DFT results

PBE predicts that V6Ni16Si7 in Fm-3m has an a-axis length of 11.06 Å. In experiments on V6Ni16Si7 (Fm-3m), a = 11.153 Å (Th6Mn23 type (G phase)).
PBE gives a neutral In vacancy in zinc-blende InAs in F-43m (32-atom cell) (remark: doubtful: the moment doesn't fit the electron count, so bands are partly filled on this k-mesh) a calculated HOMO-LUMO gap of 0.000 eV.